Calculated properties

[r2SCAN+rVV10] rhombohedral SnGeTe2 (space group R3m): D_calc = 6.27 g/cc, atomization energy per atom = 3.28 eV atom⁻¹
[r2SCAN+D4] monoclinic PtTeCl (space group C2/m): D_calc = 7.05 g/cc, energy relative to the most stable decomposition products = 114 meV/atom
[r2SCAN+rVV10] Rb2Pd3Se4 (space group Fmmm): D_calc = 5.64 g/cc, energy relative to the most stable decomposition products = -58 meV/atom, atomization energy per atom = 3.67 eV atom⁻¹
[GGA-PBE] hexagonal KAuSn (space group P63/mmc): D_calc = 5.81 g/cc, energy relative to the most stable decomposition products = 105 meV/atom, atomization energy per atom = 2.60 eV atom⁻¹, density of states at the Fermi level = 0.87 per eV per atom
[r2SCAN+rVV10] monoclinic Rb3Mg4Sb5O18 (space group C2), NSP calculation: D_calc = 4.19 g/cc, atomization energy per atom = 4.56 eV atom⁻¹
[GGA-PBE] ilmenite-type LiAsO3 (space group R-3): D_calc = 4.32 g/cc, energy relative to the most stable decomposition products = -23 meV/atom, atomization energy per atom = 4.34 eV atom⁻¹ [experiment: LiAsO3 (C2/c): density = 3.66 g/cm³ (single crystal, pycnometry)]
[r²SCAN] triclinic K3SbS2F4 (space group P1): D_calc = 2.85 g/cc, energy relative to the most stable decomposition products = 51 meV/atom, atomization energy per atom = 3.59 eV atom⁻¹
[r²SCAN] tetragonal Na2MnNiH6 (space group P4/mbm): D_calc = 3.05 g/cc, energy relative to the most stable decomposition products = 45 meV/atom, atomization energy per atom = 2.58 eV atom⁻¹
[r²SCAN] trigonal Tl4V2O7 (space group P-3m1): D_calc = 7.21 g/cc, energy relative to the most stable decomposition products = -18 meV/atom, atomization energy per atom = 4.76 eV atom⁻¹ [experiment: Tl4V2O7 (phase not stated): density = 8.21 g/cm³ (292 K)]
[r²SCAN] monoclinic Cs2NbF6 (space group C2/m): D_calc = 4.53 g/cc, energy relative to the most stable decomposition products = -11 meV/atom, atomization energy per atom = 4.73 eV atom⁻¹
[r²SCAN] elpasolite Cs2NaYBr6 (space group Fm-3m): D_calc = 3.90 g/cc, energy relative to the most stable decomposition products = -15 meV/atom, atomization energy per atom = 3.56 eV atom⁻¹ [experiment: Cs2NaYBr6 (Fm-3m): density = 3.9 g/cm³ (Ce-doped)]
[r²SCAN] cubic LaNiBi (space group F-43m): D_calc = 8.96 g/cc, energy relative to the most stable decomposition products = 115 meV/atom, atomization energy per atom = 4.38 eV atom⁻¹